First-principles data

## CaTi2O4-type magnesium chromite
Boltzmann equation in r2SCAN+U results
relative contribution of phonon coherences to the lattice thermal conductivity at 600 K (BTE, r2SCAN+U): 13.38 %
mean fractional linewidth ⟨Γ/ω⟩ at T = 600 K from the r2SCAN+U phonon Boltzmann equation: 4.75 %